Simulation summary

Formula	Case	Theory	Remark	Result
self-trapped hole center in a-InGaZnO$_4$ (peroxide configuration, q = +2)	on atoms within a few Å of an O site at the top of the valence band, originally bonded to Zn at 1.89 Å, Zn at 1.98 Å, Zn at 2.00 Å, Zn at 2.00 Å, Fermi level at the conduction band minimum, against the perfect film	DD-PBE0	a learned potential made the glass; not checked against measurements, and a related check on crystals missed; one site in one model	defect formation energy, q = +2 3.98 eV
Al at the Σ11 (332)[1-10] symmetric tilt grain boundary in bcc Mo	substituting on the most compressed Mo site, one solute atom per 0.93 nm²	DFT-r2SCAN	this method missed its lab check	dopant or impurity segregation energy, bulk Mo substitutional site as zero (negative if trapped) 0.31 eV
substrate-free 1L 2H-WS$_2$ with one Ag adatom	-	DFT-HSE06	not checked against measurements	ΔH$_f$(q = 0) vs fcc Ag 2.15 eV
initially bare ZrO$_2$($\bar{1}$11) (monoclinic phase) + 6.8 HCl/nm² adsorbed	reaction HCl(g) → HCl(surface, split or whole), 1.33 nm² slab cell	r2SCAN+rVV10	not checked against measurements; a rebuilt layer, which a real surface needn't reach	mean ΔE$_{rxn}$ from zero up to this coverage -1.51 eV; average reaction energy from 5.3 per nm² to this coverage -0.79 eV
amorphous In-Zn oxide (In:Zn = 1:3)	Zn atom (bonded to 4 O; 3.65 Å from the defect) at an O vacancy (charge 0; the missing O was bonded to 1 In and 3 Zn; nearest metals Zn at 1.7 Å, Zn at 1.9 Å, In at 2.2 Å, Zn at 2.4 Å and Zn at 3.1 Å)	HSE06 on r2SCAN geometries	such values missed their lab check; a learned potential made the glass; it may ionize in a larger cell	zinc-67 quadrupolar coupling C_Q 41.5 MHz
amorphous SiO2 with 4.1 OH per nm²	reaction O-H* + MoCl5 → O-MoCl4* + HCl at a full inhibitor layer of 2,2,6,6-tetramethyl-3,5-heptanedione (enol) (bound by Hthd + OH* → C11H19O2* + H2O; 1.4 per nm²), less one molecule per cell,, 1.45 nm² cell, gas at 10 Pa	transition-state theory on optB88-vdW//r2SCAN+rVV10	not checked against measurements; from a constrained structure, not a true saddle; one patch of a glass that a learned potential made; the products lie above the transition state; the slab has a lower form; with estimated vibrations	activation energy for reaction out of the adsorbed state from the Arrhenius equation at 400 °C 0.47 eV; log10 of the surface reaction rate constant relative to the adsorbed state, k in s⁻¹, T = 400 °C 9.7; log10 of the reactive sticking probability at 400 °C 0.0
hydrogen-terminated silicon (110) with one Si-H bond per top-layer atom	etch step (*Si)(*SiH)2SiH + HCl(g) → (*Si)(*SiH)SiHCl + *SiH2 (HCl breaking the Si-Si chain bond), A$_{cell}$ = 1.25 nm²	r2SCAN+rVV10	-	ZPE(TS) − ZPE(adsorbed reactant) -0.03 eV; ΔE$_{ZPE}$ of the transition state vs. separated reactants -0.01 eV; zero-point vibrational energy (ZPVE) correction to the pre-reaction adsorption energy 0.02 eV; vibrational zero-point correction to the product energy with respect to the infinitely separated reactants 0.07 eV
reaction MoBr$_4$* + Si* → MoBr$_3$* + SiBr* on Si-terminated Mo$_3$Si(110)	-	RPBE//rev-vdW-DF2	this method puts whole depositions too far uphill	energy of reaction with all species adsorbed separately -0.51 eV
CH$_2$CC* → CHCC* + H* on the Si-terminated tetragonal MoSi$_2$(112) surface	-	harmonic transition-state theory on r2SCAN+rVV10//rev-vdW-DF2	the same calculation in rev-vdW-DF2 missed its lab check on barriers	base-10 logarithm of the forward reaction rate constant in s⁻¹ at 200 °C 4.3; base-10 logarithm of the forward reaction rate constant in s⁻¹ at 300 °C 5.8; base-10 logarithm of the forward reaction rate constant in s⁻¹ at 400 °C 6.9; log10 of the reverse rate constant in s⁻¹ at 300 °C, per site at unit coverages 0.8
fluorinated monoclinic HfO2(-111), with 18.3 F per nm²	reaction Hf(Me2amd)* + 3 F* → Hf vacancy + HfF3(Me2amd)(g) (Me2amd = N,N'-dimethylacetamidinate) at a top Hf atom (originally bonded to already come out onto the surface, 6.3 Å from its site, and has 6 F), in a rebuilt form of the surface, 1.31 nm² cell	RPBE//r2SCAN+rVV10	not checked against measurements; the surface has many rebuilt forms, and lower ones may exist; the surface is metastable, as it has a lower form	etch product desorption energy 0.07 eV
the reaction CHCHCCHCHC* + O* → CCHCHCCHC* + OH* on Ru(10-11)	-	harmonic transition-state theory on r2SCAN+rVV10//rev-vdW-DF2	the same calculation in rev-vdW-DF2 missed its lab check on barriers	log10 of the forward rate constant in site⁻¹ s⁻¹ at 200 °C and unit coverages -2.9; log10 of the forward rate constant in site⁻¹ s⁻¹ at 300 °C and unit coverages -0.1; log10 of the forward rate constant in site⁻¹ s⁻¹ at 400 °C and unit coverages 1.9; log10 of the reverse rate constant in s⁻¹ at 300 °C, per site at unit coverages -0.3
CHNH$_2$* → NH$_2$* + CH* on Co/Si-terminated CoSi(100)	-	harmonic transition-state theory on r2SCAN+rVV10//rev-vdW-DF2	the same calculation in rev-vdW-DF2 missed its lab check on barriers; the slab's lower magnetic state isn't used	base-10 logarithm of the forward reaction rate constant in s⁻¹ at 200 °C -0.3; base-10 logarithm of the forward reaction rate constant in s⁻¹ at 300 °C 2.2; base-10 logarithm of the forward reaction rate constant in s⁻¹ at 400 °C 3.9
surface-bound SiFI3 on silicon-terminated C54-TiSi2(111)	-	optB88-vdW//rev-vdW-DF2	the same calculation in rev-vdW-DF2 missed its lab check on binding energies	ΔG$_{ads}$ (harmonic approximation, 200 °C, 10 Pa) 0.60 eV; ΔG$_{ads}$ (harmonic approximation, 300 °C, 10 Pa) 0.86 eV; ΔG$_{ads}$ (harmonic approximation, 400 °C, 10 Pa) 1.13 eV
Ga$_2$O$_3$ in the amorphous phase	O atom (bonded to 3 Ga; 2.70 Å from the defect) at an O vacancy (charge 0; the missing O was bonded to 3 Ga; nearest metals Ga at 1.4 Å, Ga at 1.6 Å, Ga at 2.1 Å, Ga at 3.0 Å and Ga at 3.4 Å)	LAK on r2SCAN geometries	such values missed their lab check; a learned potential made the glass	nuclear quadrupole coupling constant C_Q of ¹⁷O 3.92 MHz
reaction Al(acac)Cl* → Al(acac)* + Cl* on Al-terminated RuAl(100)	acac: acetylacetonate	r2SCAN+rVV10//rev-vdW-DF2	this method puts whole depositions too far uphill	energy of reaction with all species adsorbed separately 1.01 eV
gas-phase dissociative ionization e⁻ + MoO2Cl(OtBu) → MoO2Cl⁺ + OtBu + 2 e⁻	-	ωB97M-V//ωB97X-D3(BJ)	not checked against measurements	thermodynamic energy threshold E$_{thr}$ at 0 K 13.70 eV
Si-doped m-ZrO$_2$ (P21/c), 6.25 cat% Si	Zr$_{30}$Si$_2$O$_{64}$ SQS supercell, one configuration, matched to the polar phase's (001) plane at +3% biaxial strain, own lowest-energy orientation	r2SCAN+rVV10	not checked against measurements	direction-averaged clamped-strain static permittivity 19.3; static permittivity normal to the film at fixed strain, with its long axis in the film's plane and its twofold axis in the film's plane 20.8; ε$_∞$ (mean) 4.74; lowest principal static κ at fixed strain 16.7; middle eigenvalue of the static dielectric tensor at fixed strain 20.1; maximum principal static dielectric constant, strain-clamped 21.0
Ag at the Cu(111)/Ta$_2$N(0001) coincidence interface (trigonal Ta$_2$N, Ta-terminated)	one solute atom per 0.72 nm², with Ta$_2$N strained -1.2% and -1.2% to fit a 13:9 surface-cell match at 13.9° rotation	RPBE	not checked against measurements; an idealized interface, with no sites tried inside the Ta2N	E$_{seg}$ at the most favorable segregation site, relative to a substitutional site in bulk Cu (negative if bound) -0.21 eV
isolated Re⁰–Pb⁰ atom pair	lowest-energy spin-unrestricted solution found	scalar-relativistic r2SCAN	-	difference between the numbers of majority- and minority-spin electrons at 2 Å 3
acidic hydrolysis of Si(NHSiH$_3$)(OSiH$_3$)(OH)-NHSiH$_3$ (a SiON cluster model) at the Si-N bond by H$_3$O⁺ in aqueous solution	explicit solvation by 3 further H2O, 1 mol/L etchant, second pathway other than the lowest identified, proceeding associatively	PBE0-D3(BJ)/SMD//B3LYP-D4	this method missed its lab check; ωB97M-V's Si-N barriers are far below those from measured etch rates	activation free energy at 25 °C (largest rise from the reactants or any earlier minimum) 53.4 kJ/mol
the gas-phase reaction SiF2(CH3)2 → SiF2CH2 + CH4	-	ωB97M-V//PBE0-D3(BJ)	not checked against measurements	Δ$_r$H(298 K) 284.0 kJ/mol
reaction Ir(acac)(CO)2* + O* → Ir(acac)(CO)* + CO2* on Ir(111)	acac: acetylacetonate	harmonic transition-state theory on rev-vdW-DF2	this method missed its lab check on barriers; the saddle is only one stage's, and another may be higher; DFT didn't follow the whole path	log10 of the forward rate constant in site⁻¹ s⁻¹ at 200 °C and unit coverages -3.9; log10 of the forward rate constant in site⁻¹ s⁻¹ at 300 °C and unit coverages -1.2; log10 of the forward rate constant in site⁻¹ s⁻¹ at 400 °C and unit coverages 0.7; log10 of the reverse rate constant in s⁻¹ at 300 °C, per site at unit coverages 2.8
gaseous Ge(NCO)4	name: tetrakis(isocyanato)germane	ωB97M-V//ωB97X-D3(BJ)	not checked against measurements	ionization energy without geometry relaxation 11.53 eV; adiabatic ionisation potential (AIP) 10.91 eV; electron affinity E(optimized neutral) − E(optimized anion) 1.66 eV; vertical detachment energy (VDE) of the anion 3.88 eV
amorphous In-Ga-Zn oxide (In:Ga:Zn = 10:1:1)	In atom (bonded to 5 O at 2.08 to 2.22 Å), defect-free, quenched sample 3	DFT-r2SCAN	such values missed their lab check, which had only other elements; a learned potential made the glass	QCC C_Q for In-115 126 MHz; quadrupolar asymmetry parameter η$_Q$ 0.61